{"compound": "tetragonal Ag4In", "space_group": "I4/m, no. 87", "system": "lithium replacing silver (Li_Ag), 6.25% Li doping", "method": "DFT (r2SCAN)", "unit cell dimension a [angstrom]": 6.572, "lattice constant c [angstrom]": 4.171, "average distance from the impurity site to the 12 nearest atoms [angstrom]": 2.926, "relative change in volume per atom [%]": -0.701}
{"compound": "PbTi3O7", "space_group": "P21/m", "system": "In substituting for Ti (site 3 of 3), 1 in 12", "method": "DFT (r2SCAN)", "unit cell dimension a [angstrom]": 6.659, "b [angstrom]": 3.806, "lattice constant c [angstrom]": 10.80, "average distance from the impurity site to the 6 nearest atoms [angstrom]": 2.139, "relative change in volume per atom [%]": 1.370}
{"compound": "monoclinic CaMg5Se6", "space_group": "C2/m, no. 12", "method": "hybrid DFT (HSE06)", "unit cell dimension a [angstrom]": 6.797, "b [angstrom]": 11.78, "lattice constant c [angstrom]": 6.794, "calculated density [g/cm^3]": 4.114, "mean distance to the closest neighbouring atom [angstrom]": 2.707, "conventional unit cell angle β [°]": 109.5}
{"compound": "ordered GaTe0.5S0.5", "system": "silicon replacing gallium (Si_Ga) (next to 1 Ga, 1 S and 2 Te) in a sheet, substituted fraction x = 1/16", "method": "DFT (r2SCAN)", "unit cell dimension a [angstrom]": 3.890, "b [angstrom]": 6.636, "geometric thickness (center to center of the outermost atoms) [angstrom]": 5.241, "average distance from the impurity site to the 4 nearest atoms [angstrom]": 2.441, "areal strain based on area per atom [%]": 0.725}
{"compound": "orthorhombic Ca2Pt4AuSn3", "space_group": "C222, no. 21", "method": "DFT (r2SCAN)", "unit cell dimension a [angstrom]": 5.863, "b [angstrom]": 5.868, "lattice constant c [angstrom]": 12.34}
{"compound": "cubic CsVN2", "space_group": "Fd-3m, no. 227", "system": "tantalum replacing vanadium (Ta_V), substituted fraction x = 1/8", "method": "DFT (r2SCAN)", "unit cell dimension a [angstrom]": 8.386, "average distance from the impurity site to the 4 nearest atoms [angstrom]": 1.918, "relative change in volume per atom [%]": 2.519}
{"compound": "rhombohedral Ga5N2PAs2", "space_group": "R3m, no. 160", "system": "silicon replacing arsenic (Si_As) (site 2 of 2), substituted fraction x = 1/8", "method": "DFT (r2SCAN)", "unit cell dimension a [angstrom]": 3.643, "lattice constant c [angstrom]": 45.32, "average distance from the impurity site to the 4 nearest atoms [angstrom]": 2.325, "relative change in volume per atom [%]": -0.442}
{"compound": "orthorhombic LaPd2Hg2", "space_group": "Fmmm, no. 69", "method": "DFT (r2SCAN)", "unit cell dimension a [angstrom]": 5.969, "b [angstrom]": 5.965, "lattice constant c [angstrom]": 12.61, "calculated density [g/cm^3]": 11.14, "mean distance to the closest neighbouring atom [angstrom]": 2.813, "average distance between Hg and its 8 nearest neighbours [angstrom]": 2.896}
{"compound": "WMoRh2Co4", "space_group": "Amm2", "method": "DFT (PBEsol)", "unit cell dimension a [angstrom]": 4.133, "b [angstrom]": 5.209, "lattice constant c [angstrom]": 9.024}
{"compound": "trigonal IrSF", "space_group": "P3m1, no. 156", "method": "r2SCAN+D3(BJ)", "unit cell dimension a [angstrom]": 3.349, "lattice constant c [angstrom]": 4.730, "calculated density [g/cm^3]": 8.792, "mean distance to the closest neighbouring atom [angstrom]": 2.249, "mean interlayer spacing ⟨d⟩ [angstrom]": 4.730}
{"compound": "triclinic NbSi7N8O4", "space_group": "P1, no. 1", "system": "two dopants in close proximity", "method": "hybrid DFT (HSE06)", "unit cell dimension a [angstrom]": 7.355, "b [angstrom]": 7.538, "lattice constant c [angstrom]": 9.154, "minimum distance between the two niobium atoms [angstrom]": 2.812}
{"compound": "PdNi7", "space_group": "Fm-3m", "method": "DFT (r2SCAN)", "unit cell dimension a [angstrom]": 7.105}